First-principles data

compound & symmetry & theory & result \\
\hline
Sr2EuFeO5 & Fmmm & r²SCAN+U & ΔE to next VB (same spin) 0.10 eV \\
Tl3Sc3NpSe8 & R-3m & r²SCAN+rVV10 & ΔE to next VB (same spin) 0.56 eV \\
Ca2Fe3O8 & No. 2 & r²SCAN+U & ΔE to next VB (same spin) 0.27 eV \\
Sr2CeMnO6 & P21/c & r²SCAN+U & ΔE to next VB (same spin) 0.00 eV \\
K4PbNp3O12 & No. 229 & r2SCAN & ΔE to next VB (same spin) 0.00 eV \\
BaVTeO6 & P-31c & r2SCAN & ΔE to next VB (same spin) 0.00 eV \\
Li2CePuCl8 & No. 10 & r²SCAN+U & ΔE to next VB (same spin) 0.12 eV; absolute energy difference between the majority- and minority-spin VBMs 1.99 eV \\
CoPaUS4 & No. 2 & r2SCAN & ΔE to next VB (same spin) 0.11 eV \\
LiPdF4 & P21/c & r2SCAN & ΔE to next VB (same spin) 0.00 eV \\
KIrAsO6 & P312 & r2SCAN & ΔE to next VB (same spin) 0.14 eV \\
Tl2BaRuF8 & No. 10 & r2SCAN & ΔE to next VB (same spin) 0.67 eV \\
KCoMnCl6 & No. 1 & r²SCAN+U+rVV10 & ΔE to next VB (same spin) 0.23 eV \\
RbCrOsO6 & No. 149 & r2SCAN & ΔE to next VB (same spin) 0.00 eV \\
Na2CeTbSe4 & No. 10 & r²SCAN+rVV10 & ΔE to next VB (same spin) 1.52 eV; absolute energy difference between the majority- and minority-spin VBMs 1.54 eV \\
C10H6Br2Cl4CuN2 & C2/c & r²SCAN+rVV10 & ΔE to next VB (same spin) 0.00 eV \\
BaEu(OH)2Cl2 & No. 156 & r2SCAN & ΔE to next VB (same spin) 0.03 eV \\
CuSbAsO6 & No. 15 & r2SCAN & ΔE to next VB (same spin) 0.30 eV \\
CsPuH2Br8 & No. 2 & r²SCAN+rVV10 & ΔE to next VB (same spin) 0.00 eV \\
RbCuMnSe2 & No. 119 & r2SCAN & ΔE to next VB (same spin) 0.15 eV \\
Ca6CoN5 & No. 193 & r2SCAN & ΔE to next VB (same spin) 0.00 eV \\
Bi2Pd3O8 & No. 12 & r2SCAN & ΔE to next VB (same spin) 0.37 eV \\
BaCo(SeO3)2 & No. 15 & r²SCAN+U & ΔE to next VB (same spin) 0.00 eV \\
BaCuTe2O7 & No. 40 & r2SCAN & ΔE to next VB (same spin) 0.01 eV \\
Rb2CuBr2Cl4 & No. 139 & r²SCAN+rVV10 & ΔE to next VB (same spin) 0.57 eV \\
Na2AgSrF8 & No. 2 & r2SCAN & ΔE to next VB (same spin) 0.37 eV \\
Ni3(P2O7)2 & No. 1 & r²SCAN+U & ΔE to next VB (same spin) 0.04 eV \\
LuRu3O9 & No. 11 & r2SCAN & ΔE to next VB (same spin) 0.00 eV \\
SrCoF4 & Ama2 & r²SCAN+U & ΔE to next VB (same spin) 0.00 eV \\
NiMnO2(OH) & No. 36 & r²SCAN+U & ΔE to next VB (same spin) 0.00 eV \\
CaRh3O6 & No. 11 & r2SCAN & ΔE to next VB (same spin) 0.05 eV \\
HfTiF6 & No. 166 & r²SCAN+U & ΔE to next VB (same spin) 0.00 eV \\
LuCr4Am3O12 & No. 6 & r²SCAN+U & ΔE to next VB (same spin) 0.03 eV \\